Simulation summary

Compound	Space group	System	Theory	Theoretical E_g [eV]
Sn2MgCaO6	Pmn21	-	HSE06	4.01
Mn5CoNi	R3m	+2% biaxial strain in the (0001) plane	PBEsol	0.00
In2Al4As5Bi	P3m1	-1.5% (0001) biaxial strain	OFR2	0.00
Zr2N2O	I4/mmm	-	SCAN+rVV10	2.04